Calculated properties

Formula	Symmetry	Theory	Remark	Formation energy [eV per atom]	experiment
ordered InBr0.25Cl0.75	Cm, monoclinic	HSE	-	-0.84	-
CaPt5Bi6	R32, rhombohedral	GGA-PBEsol	-	-0.13	-
K3H2F	I4/mmm	RPA@r2SCAN	-	-1.17	-
K2AgTlI4	P2/m	rVV10	-	-1.18	-
CaB2GeO6	R-3, rhombohedral	GGA-PBEsol	-	-2.47	-
RaP2O6	P-31m	SCAN+rVV10	-	-2.57	-
NbAu2	P6/mmm, hexagonal	MACE-MPA-0 (machine-learned potential)	-	-0.12	-
V4ZnC2Sb	P-6m2, hexagonal	mBEEF	doubtful: it includes the strain energy of another functional's geometry	-0.32	-
TiN	P-6m2, hexagonal	r2SCAN+rVV10	-	-1.69	TiN (Fm-3m): formation enthalpy -337.86 kJ/mol, or -1.7508 eV/atom (298 K)
Ti3In	P4/mmm, tetragonal	GGA-PBEsol	-	-0.12	-
RuSi2	Fm-3m, cubic	GGA-PBEsol	-	-0.30	RuSi2 (phase not stated): formation enthalpy -16 kcal/mol (298 K)
ordered Mo0.375W0.625	Cmmm, orthorhombic	PET-OMat-S (machine-learned potential)	-	-0.01	-
Heusler TiPd2In	-	rVV10	-	-0.53	-
TaAu2	P6_3/mmc, hexagonal	r2SCAN+SOC	-	0.09	-
HgMg4SSe4	R3m	HSE	-	-1.21	-
Au2AgSn	P4/mmm	r2SCAN+rVV10	-	-0.05	-
AlB2-type MgB2	P6/mmm	AM05	-	-0.11	formation enthalpy -13.3 kcal/mol (298 K)
Ba3SrC8	C2	LDA	-	0.20	-
ordered MnGe0.5Si0.5As2	I-4, tetragonal	r²SCAN	not the ground state	-0.20	-
Ag2AuTlTiO4	P-42m, tetragonal	GGA-PBEsol	-	-0.82	-
Cd3Sc3Sb3SeS2	Cm, monoclinic	LDA	-	-0.59	-
MgSnPAs	Cc	SevenNet-0 (machine-learned potential)	-	-0.33	-
Rb2TlKH4	Cmmm, orthorhombic	BEEF-vdW	-	-0.06	-
Mg6TeS5	Cm, monoclinic	LDA	doubtful: it includes the strain energy of another functional's geometry	-1.27	-